Calculated properties

r2SCAN on r2SCAN+rVV10 geometries gives a C atom (bonded to O and Mo, and to O and 2 Cu of the surface) of intact adsorbed Mo(CO)6 on bare Cu₂O (111) substrate (adsorbed at a surface density of 0.81 × 10¹⁴ per cm²) (remark: another termination may be more stable; the surface is metastable, as it has a lower form; partly dissociated, with a bond stretched by over 18%; includes a rearrangement of the slab; a bond of the surface opens) a Bader charge of C (ground state) of 1.21 e. ωB97M-V/SMD//B3LYP-D4 with 12 explicit outer waters and a learned potential's vibrations predicts that the aqueous conversion of [Y(C4H3O6)(H2O)5] (square antiprismatic, singlet, ligand bound by 1 alcohol O and 2 carboxyl O, protonated at alcohol O) to [Y(C4H3O6)(H2O)5] (dodecahedral, singlet, ligand bound by 1 alcohol O and 2 carboxyl O, protonated at alcohol O) (ligand, in any protonation state: L-tartrate) (remark: not checked against measurements; unsure by about 10 kJ/mol) has a standard Gibbs energy change at 25 °C of 2.0 kJ/mol. HSE06 on r2SCAN geometries predicts that an O atom (bonded to 2 In, 1 Ga and 1 Zn at 1.83 to 2.33 Å) in amorphous 4:1:1 indium-gallium-zinc oxide (quenched, defect-free, sample ID 7) (remark: such values missed their lab check; a learned potential made the glass) has a quadrupole coupling C_Q of ¹⁷O of -3.28 MHz. rev-vdW-DF2 gives Hf(NH)Br₄ on the Hf/N-terminated (100) surface of HfN a N-H bond length within the adsorbate of 1.02 Å. HSE06 ΔSCF on r2SCAN+rVV10 geometries gives a W atom (bonded to 6 F, and to O of the surface) of intact adsorbed WF6 on AlN(10-10) with coadsorbed OH and H, one on each first-layer Al and N atom, respectively (adsorbed at a surface density of 1.08 × 10¹⁴ per cm²) (remark: its lab check passed, but had no case like this; the surface is metastable, as it has a lower form; partly dissociated, with a bond stretched by over 18%; its calibration, in a metal, may not carry over; at best metastable, as a reacted form is lower; a bond of the surface opens; less sure, as electrons probably drifted into a level that the hole pulls down; functionals disagree widely; less sure for a transition metal in a compound) a core-level W 4f7/2 binding energy (from the vacuum level of the adsorbate-free surface, calibrated to one measured line) of 42.84 eV. transition-state theory with Eckart tunneling on ωB97M-V//ωB97X-D3(BJ) gives the reaction of SiCl(CH₃)₃ with CH₃CH₂OH to form Si(CH₃)₃(OCH₂CH₃) and HCl in the gas phase (remark: this method missed its lab check on rates) a log10 of the reaction probability per collision (100 °C, high-pressure limit) of -18.5, a log10 of the reaction probability per collision (200 °C, high-pressure limit) of -15.9, a log10 of the reaction probability per collision (300 °C, high-pressure limit) of -14.2 and a log10 of the reaction probability per collision (400 °C, high-pressure limit) of -13.0. rev-vdW-DF2 predicts that Ru(CH₂CHCHCH₂)(CO)₃(ads) → Ru(CH₂CHCHCH)(CO)₃(ads) + H(ads) on Ru(0001) at a CH₂CHCHCH₂ precoverage of 1.9 nm⁻² (simulation cell of 1.59 nm² in the surface plane) (remark: this method missed its lab check on clean surfaces' barriers; a ligand is bound by another atom than usual) has an activation barrier from the adsorbed reactant of 0.29 eV. RPBE//rev-vdW-DF2 predicts that the reaction Al(CH3)* → Al* + CH3* on Al/Ir-terminated IrAl(110) precovered with 9.8 Al per nm² (1.02 nm² cell) (remark: an adsorbed state may be short-lived; the search may have missed a lower arrangement of the layer) has an activation barrier from the adsorbed reactant of 0.42 eV. HSE06 on r2SCAN geometries predicts that an O atom (bonded to 3 Ga; 3.07 Å from the defect) at an O vacancy (charge +2; the missing O was bonded to 1 In and 2 Ga; nearest metals Ga at 2.1 Å, In at 2.1 Å, Ga at 2.6 Å, Ga at 3.0 Å and In at 3.5 Å) in amorphous 1:4:1 indium-gallium-zinc oxide (remark: such values missed their lab check; a learned potential made the glass) has a quadrupole coupling C_Q of ¹⁷O of 6.89 MHz. RPBE predicts that Au_4/NiAl(110) (clean surface) (no chemical reaction with the support) (remark: the same calculation in r2SCAN+rVV10 missed its lab check; a larger cell may hold a lower, longer shape) has an energy of the heaped or upright form less the flat-lying form of 0.21 eV. hybrid DFT (HSE06) gives a regular Si-Si bond with 2 added H atoms near the Si₄O₅N₂/Si(001) interface (distance from interface 2 into the amorphous Si₄O₅N₂: 0.1 Å) (remark: one site in one model; a lower state of another sort isn't counted; not checked against measurements) a binding energy (positive if bound) relative to 2 free H atoms (charge 0 before and after) of 3.92 eV, a binding energy (positive if bound) relative to 2 free H atoms (Fermi level at the VBM of Si) of 3.92 eV, a binding energy (positive if bound) relative to 2 free H atoms (Fermi level at mid-gap of Si) of 3.92 eV and a binding energy (positive if bound) relative to 2 free H atoms (Fermi level at the CBM of Si) of 3.92 eV. ωB97M-V//r2SCAN+rVV10 gives SiH₃(NiPr₂)/Cl/Si₀.₅Ge₀.₅(100)-(2×1) with 1 ML Cl, i.e. one Cl per surface dimer atom (non-dissociative adsorption, θ = 0.82 nm⁻²) (remark: not checked against measurements; one random arrangement of the alloy; at best metastable, as a reacted form is lower in r2SCAN+rVV10) an adsorption energy (negative if bound) of -0.49 eV.